Ba2AuBi in Fm-3m by DFT (r2SCAN) → ρ 7.76 g cm⁻³, energy relative to competing phases 6 meV per atom, cohesive energy Ec 3.48 eV per atom
ArK₂Te in Fm3̄m by r²SCAN+rVV10 → ρ 2.90 g cm⁻³, energy relative to competing phases 11 meV per atom, cohesive energy Ec 2.01 eV per atom
RbTlO₂ in R3̄m by hybrid DFT (HSE06) → calculated E_gap 2.03 eV
CaPbV2O6 in I4mm by DFT (r2SCAN) → ρ 5.75 g cm⁻³, energy relative to competing phases 71 meV per atom, cohesive energy Ec 5.66 eV per atom
Pd₅SnP in P4/mmm by DFT (r2SCAN) → volume 15.6 A^3/atom
double perovskite Ca₂MnReO₆ by r²SCAN+rVV10 → ρ 6.01 g cm⁻³, energy relative to competing phases -6 meV per atom, cohesive energy Ec 5.86 eV per atom
LiAcF₄ in I4₁/a by r²SCAN+rVV10 → volume 14.5 A^3/atom
AuIrF₇ in Imma by DFT (PBE) → volume 20.6 A^3/atom